HSE06 gives Al$_4$N$_2$AsSb in Pmm2 a ΔH$_f$ of -0.5 eV/atom. MACE-MPA-0 (machine-learned potential) predicts that Ti$_7$TaC$_4$ in R3m has a ΔH$_f$ of -0.7 eV/atom. HSE06 gives Ta$_2$SiGe$_3$ in P3m1 a ΔH$_f$ of 0.8 eV/atom. optB88-vdW gives CuPO2 in I-42d a ΔH$_f$ of -0.6 eV/atom. OFR2 predicts that Y$_3$PdAg$_2$ in P$\bar{3}$m1 has a ΔH$_f$ of -0.5 eV/atom. LDA gives ZnPtSn in F-43m a ΔH$_f$ of -0.5 eV/atom. PET-MAD-S 1.6 (machine-learned potential) gives PbInN in P4/nmm a ΔH$_f$ of 0.4 eV/atom. HSE06 predicts that Pd$_4$SiGe$_3$ in Pmm2 has a ΔH$_f$ of 0.3 eV/atom. RPA@r2SCAN predicts that CaPd2PAs in I4mm has a ΔH$_f$ of -0.8 eV/atom. rMS-RPBEl gives AuCu2Zn in P4/mmm a ΔH$_f$ of -0.1 eV/atom. RPA@r2SCAN predicts that SrBaO$_4$ in C2/m has a ΔH$_f$ of -2.1 eV/atom. PET-OMAD-S (machine-learned potential) predicts that HfNbC in R3m has a ΔH$_f$ of -0.6 eV/atom. PBEsol predicts that TaRuZnNi in Pmmm has a ΔH$_f$ of -0.2 eV/atom. PBEsol predicts that PbSi$_5$C$_2$ in Amm2 has a ΔH$_f$ of 0.4 eV/atom. LDA predicts that TaRuCoAl in P4mm has a ΔH$_f$ of -0.5 eV/atom. vdW-DF-cx predicts that Sr$_2$PdCu in R3m has a ΔH$_f$ of -0.3 eV/atom.